According to r²SCAN+rVV10, As4 K4 Mn2 Ti1 (I-42m, #121) has a volumetric mass density of 3.45 g/cm^3, a formation energy with respect to competing phases of 37 meV per atom and a cohesive energy per atom of 3.23 eV atom⁻¹. At the DFT (r2SCAN) level, Cl6 Cr1 Mn1 Na1 (R3, #146) shows a volumetric mass density of 2.79 g/cm^3, a formation energy with respect to competing phases of 76 meV per atom and a cohesive energy per atom of 3.34 eV atom⁻¹. At the DFT (r2SCAN) level, NiZnGe (I4/mmm) shows a modulus of elasticity in shear of 46 GPa and a modulus of elasticity of 123 GPa. At the r²SCAN+U level, Au1 Eu2 Ga4 Pd3 (P-4m2, #115) shows an energy of the trivalent state relative to the divalent state of 0.70 eV per ion and a relative volume decrease for the 2+ → 3+ valence transition of 6.1 %.